| Crystal | Space group | Theory | Result |
|---|---|---|---|
| Ca<sub>3</sub>Mg<sub>7</sub>Ag<sub>4</sub> intermetallic | No. 12 | r2SCAN | bulk resistivity times mean free path along the axis where the product is largest 21.8 ×10⁻¹⁶ Ω m² |
| C<sub>2</sub>PCl<sub>9</sub> | No. 166 | r²SCAN+rVV10 | ab-plane effective electron mass 1.7 m_e; electron effective mass along c 3.1 m_e |